Simulation summary

GaInNb₄B₂ [#187] was studied in r²SCAN, where its 4d-projected local density of states at the Fermi level per eV per niobium atom equals 0.48, its 5s-projected local density of states at the Fermi level per eV per indium atom equals 0.006, its 5p-projected local density of states at the Fermi level per eV per indium atom equals 0.080, its 4s-projected local density of states at the Fermi level per eV per gallium atom equals 0.006, its 4p-projected local density of states at the Fermi level per eV per gallium atom equals 0.15 and its 2p-projected local density of states at the Fermi level per eV per boron atom equals 0.026.

Nb₂Ta₅ [#139] was studied in r²SCAN, where its 5d-projected local density of states at the Fermi level per eV per tantalum atom equals 1.08 and its 4d-projected local density of states at the Fermi level per eV per niobium atom equals 1.12.

Within r²SCAN, A15 Ta is found to have a 5d-projected local density of states at the Fermi level per eV per tantalum atom of 0.42.

Within r²SCAN, Mo₃V₁₃ [#38] is found to have a 3d-projected local density of states at the Fermi level per eV per vanadium atom of 1.22 and a 4d-projected local density of states at the Fermi level per eV per molybdenum atom of 0.42.